Calculations on a 5-atom Mg cluster on Si(100)-(2×1), with one H on each dimer atom (lowest form found, unreacted with the surface) with r2SCAN+rVV10 (remark: this method missed its lab check; a larger cell may hold a lower, longer shape; rests on an intact structure that is metastable against reacting with the surface) yield an E/atom above the bulk metal of 1.20 eV, a binding energy per atom relative to free atoms (positive = bound) of 0.62 eV and a dissociation energy into adsorbed 3-atom and 2-atom clusters of 0.59 eV.

Calculations on W_6 on clean rutile TiO2(110) (putative global minimum, unreacted with the surface) with r2SCAN+rVV10 (remark: this method missed its lab check; depends on the slab's thickness) yield an E/atom above the bulk metal of 2.48 eV and a binding energy per atom relative to free atoms (positive = bound) of 5.88 eV.

Calculations on Mg_2 on bare β-Mo2N-type tetragonal W2N(001) (putative global minimum, unreacted with the surface) with r2SCAN+rVV10 (remark: this method missed its lab check; the slab's magnetism may be an artefact; a cluster changed between flat and heaped in this method; the heaped form may be barely stable, or a saddle; the surface is metastable, as it has a lower form) yield an E/atom above the bulk metal of -0.52 eV and a binding energy per atom relative to free atoms (positive = bound) of 2.33 eV.

With RPBE, we obtain for Pd_5 cluster on the clean distorted cubic TaN(100) surface (putative global minimum, unreacted with the surface) (remark: the same calculation in r2SCAN+rVV10 missed its lab check; rests on an intact structure that is metastable against reacting with the surface; this method wrongly makes the bulk metal magnetic; a soft, vacancy-free slab, unlike the real crystal) an E/atom above the bulk metal of 0.19 eV.

Calculations on a supported Ir_5 cluster on bare m-ZrO2(-111) (putative global minimum, unreacted with the surface) with rev-vdW-DF2 (remark: the same calculation in r2SCAN+rVV10 missed its lab check) yield an E/atom above the bulk metal of 2.41 eV and a binding energy per atom relative to free atoms (positive = bound) of 5.30 eV.

With r2SCAN+rVV10, we obtain for a 3-atom Re cluster on bare Ge(100), with buckled dimers (p(2×2)) (lowest form found, including any reaction with the surface) (remark: this method missed its lab check; may include a change of the surface itself; an atom lies within the surface; the lowest form lies wholly beneath the top layer; it reacts with the surface, and a lower structure may well be missing) an E/atom above the bulk metal of 1.29 eV and a binding energy per atom relative to free atoms (positive = bound) of 6.67 eV.

With rev-vdW-DF2, we obtain for a 5-atom Pd cluster on a free monolayer of MoS2, with one top S in 16 missing (lowest form found, unreacted with the surface) (remark: the same calculation in r2SCAN+rVV10 missed its lab check) an E/atom above the bulk metal of 1.02 eV and a binding energy per atom relative to free atoms (positive = bound) of 3.00 eV.

With rev-vdW-DF2, we obtain for a cluster of 3 Nb atoms on the clean β-Si3N4(0001) surface (putative global minimum, unreacted with the surface) (remark: the same calculation in r2SCAN+rVV10 missed its lab check; a much lower form may have been missed; the surface is metastable, as it has a lower form) an E/atom above the bulk metal of 0.29 eV.

With rev-vdW-DF2, we obtain for a 6-atom Ir cluster on bare monoclinic WO3(001) (lowest form found, unreacted with the surface) (remark: the same calculation in r2SCAN+rVV10 missed its lab check) an E/atom above the bulk metal of 2.25 eV, a binding energy per atom relative to free atoms (positive = bound) of 5.45 eV, a dissociation energy into adsorbed 4-atom and 2-atom clusters of 2.91 eV and a dissociation energy into adsorbed 3-atom and 3-atom clusters of 4.21 eV.

With PBEsol, we obtain for a 2-atom Al cluster on TiN(111) terminated by a complete F layer at the positions of the next N layer (putative global minimum, unreacted with the surface) (remark: the same calculation in r2SCAN+rVV10 missed its lab check; rests on an intact structure that is metastable against reacting with the surface; an idealized termination) an E/atom above the bulk metal of 2.60 eV and a binding energy per atom relative to free atoms (positive = bound) of 1.21 eV.

Calculations on cobalt cluster containing 3 atoms on alpha-cristobalite SiO2(101), single silanol density 4.9 per nm² (putative global minimum, unreacted with the surface) with r2SCAN+rVV10 (remark: this method missed its lab check; may include a change of the surface itself; rests on an intact structure that is metastable against reacting with the surface; the reference is hcp Co, though this method puts fcc lower) yield an E/atom above the bulk metal of 3.00 eV.

Calculations on a 2-atom Ni cluster on bare RuO2(110) (lowest form found, unreacted with the surface) with PBEsol (remark: the same calculation in r2SCAN+rVV10 missed its lab check; rests on an intact structure that is metastable against reacting with the surface; the slab's magnetism may be an artefact) yield an E/atom above the bulk metal of 1.42 eV and a binding energy per atom relative to free atoms (positive = bound) of 4.04 eV.